Calculated properties

HfPt2Se5Te (space group Cm, No. 8) was studied in rVV10, where its lowest optical phonon at the zone centre (negative if imaginary) equals 41.66 cm⁻¹.

ilmenite-type MgGeO3 (space group R-3, No. 148) ((10-10)-plane biaxial strain: +3%, cell clamped out of plane) was studied in DFT (PBEsol), where its lowest optical phonon at the zone centre (negative if imaginary) equals 178.8 cm⁻¹.

Rb4CdP2 (space group R-3m, No. 166) was studied in r2SCAN+SOC, where its hole mass (harmonic mean over directions) equals 2.168 m_e.

Within SCAN, Ti4VC4 (space group I4/m) (remark: doubtful: it includes the strain energy of another functional's geometry) is found to have an energy of formation of -0.9 eV/atom.